La<sub>2</sub>ZnO<sub>4</sub> in Pnma, #62, Co interstitial by DFT (r2SCAN) -> volume occupied by a single inserted Co atom -1.0 Å³, change in total cell magnetisation on addition of one cobalt atom 3 μ_B
MAX-phase Zr<sub>2</sub>GaC, Co interstitial by DFT (r2SCAN) -> volume occupied by a single inserted Co atom 3.3 Å³, change in total cell magnetisation on addition of one cobalt atom 1.39 μ_B
Cd<sub>7</sub>ZnTe<sub>8</sub> in F-43m, #216, Co interstitial by r2SCAN+rVV10 (remark: with one Cd atom pushed out of its site) -> volume occupied by a single inserted Co atom 5.0 Å³
ScNiP in Pnma, #62, Co interstitial by DFT (r2SCAN) (remark: with one Ni atom pushed out of its site) -> volume occupied by a single inserted Co atom 14.2 Å³